r2SCAN+U+rVV10 run on Y2V2Si3O12 (C2/c) finished: volumetric mass density = 3.95 g/cm³, signed distance to the hull of all other phases (positive above) = 98 meV per atom
r2SCAN meta-GGA run on LaOS (Cmce) finished: volumetric mass density = 5.29 g/cm³, signed distance to the hull of all other phases (positive above) = -2 meV per atom, cohesive energy of the solid = 6.14 eV/atom
r2SCAN+U run on LiGeVO4 (Imma) finished: volumetric mass density = 4.74 g/cm³, signed distance to the hull of all other phases (positive above) = -17 meV per atom
r2SCAN meta-GGA run on Au3Ti8N6 (P63/mmc) finished: volumetric mass density = 8.78 g/cm³, cohesive energy of the solid = 6.00 eV/atom, electronic density of states at the Fermi level N(EF) = 0.446 per eV per atom
r2SCAN meta-GGA run on Sc6Hf4C8Te (P2/m) finished: volumetric mass density = 6.90 g/cm³, signed distance to the hull of all other phases (positive above) = 18 meV per atom, cohesive energy of the solid = 6.83 eV/atom, electronic density of states at the Fermi level N(EF) = 0.20 per eV per atom
r2SCAN meta-GGA run on Rb4Ta5W10N20 (Amm2) finished: volumetric mass density = 11.93 g/cm³, signed distance to the hull of all other phases (positive above) = 63 meV per atom, cohesive energy of the solid = 6.33 eV/atom, electronic density of states at the Fermi level N(EF) = 0.09 per eV per atom
r2SCAN meta-GGA run on CaCd(O2)2 (P21/c) finished: volumetric mass density = 4.66 g/cm³, signed distance to the hull of all other phases (positive above) = 121 meV per atom, cohesive energy of the solid = 3.79 eV/atom
r2SCAN meta-GGA run on PbLaRhTiO6 (R3) finished: volumetric mass density = 8.06 g/cm³, cohesive energy of the solid = 5.84 eV/atom
r2SCAN meta-GGA run on Sr2Ru2Al2B (I4/mmm) finished: volumetric mass density = 4.74 g/cm³, cohesive energy of the solid = 4.66 eV/atom, electronic density of states at the Fermi level N(EF) = 0.459 per eV per atom
r2SCAN meta-GGA run on ordered Sc2In0.5Ga0.5 (P-6m2) finished: volumetric mass density = 4.64 g/cm³, signed distance to the hull of all other phases (positive above) = 22 meV per atom, cohesive energy of the solid = 4.05 eV/atom, electronic density of states at the Fermi level N(EF) = 0.79 per eV per atom
r2SCAN meta-GGA run on cubic perovskite BaNbO3 (Pm-3m) finished: volumetric mass density = 6.70 g/cm³, signed distance to the hull of all other phases (positive above) = -21 meV per atom, cohesive energy of the solid = 6.51 eV/atom
r2SCAN meta-GGA run on Ca2LaMoO5N (Cmc21) finished: volumetric mass density = 4.44 g/cm³, signed distance to the hull of all other phases (positive above) = 5 meV per atom, cohesive energy of the solid = 6.04 eV/atom
r2SCAN+rVV10 run on Sr2PtO3 (Imm2) finished: volumetric mass density = 7.68 g/cm³, signed distance to the hull of all other phases (positive above) = 23 meV per atom, cohesive energy of the solid = 5.41 eV/atom
r2SCAN meta-GGA run on Ca2Pd2Ga (Immm) finished: volumetric mass density = 5.60 g/cm³, signed distance to the hull of all other phases (positive above) = 18 meV per atom, cohesive energy of the solid = 3.82 eV/atom, electronic density of states at the Fermi level N(EF) = 0.43 per eV per atom
r2SCAN meta-GGA run on Bi2O3 (I213) finished: volumetric mass density = 8.55 g/cm³, signed distance to the hull of all other phases (positive above) = 94 meV per atom, cohesive energy of the solid = 3.81 eV/atom; vs experiment: Bi2O3 (monoclinic, P21/c): density = 9200 kg/m³, cohesive energy = 3.573 eV per atom (0 K)
HSE06 hybrid DFT run on BaCu7HgIn7O16 (C2/m) finished: volumetric mass density = 6.57 g/cm³, signed distance to the hull of all other phases (positive above) = 53 meV per atom
r2SCAN meta-GGA run on Ni11Pd6Au4 (C2/m) finished: volumetric mass density = 12.24 g/cm³, signed distance to the hull of all other phases (positive above) = 139 meV per atom, cohesive energy of the solid = 4.17 eV/atom, electronic density of states at the Fermi level N(EF) = 1.00 per eV per atom
r2SCAN meta-GGA run on Co3Ir (P21/m) finished: volumetric mass density = 12.93 g/cm³, cohesive energy of the solid = 5.28 eV/atom, electronic density of states at the Fermi level N(EF) = 0.811 per eV per atom
r2SCAN meta-GGA run on BiAlSn6O16 (P2) finished: volumetric mass density = 7.15 g/cm³, signed distance to the hull of all other phases (positive above) = 47 meV per atom, cohesive energy of the solid = 4.80 eV/atom
r2SCAN meta-GGA run on SrCa2SbI3 (P4/mmm) finished: volumetric mass density = 4.08 g/cm³, signed distance to the hull of all other phases (positive above) = 33 meV per atom, cohesive energy of the solid = 3.43 eV/atom
r2SCAN meta-GGA run on Fe3Ni18Al2B6 (R-3m) finished: volumetric mass density = 7.88 g/cm³, signed distance to the hull of all other phases (positive above) = 40 meV per atom, cohesive energy of the solid = 5.19 eV/atom, electronic density of states at the Fermi level N(EF) = 0.50 per eV per atom
r2SCAN meta-GGA run on K4Ba10CuNb15O50 (P2/m) finished: volumetric mass density = 5.37 g/cm³, signed distance to the hull of all other phases (positive above) = 26 meV per atom, cohesive energy of the solid = 6.33 eV/atom
r2SCAN+U run on MgNiO2 (R-3m) finished: volumetric mass density = 5.18 g/cm³, signed distance to the hull of all other phases (positive above) = 11 meV per atom
r2SCAN+rVV10 run on cadmium gallium selenide (CdGa2Se4) (R3) finished: volumetric mass density = 4.99 g/cm³, signed distance to the hull of all other phases (positive above) = 26 meV per atom, cohesive energy of the solid = 3.31 eV/atom; vs experiment: CdGa2Se4 (defect chalcopyrite, I-4): density = 5.32 g/cm³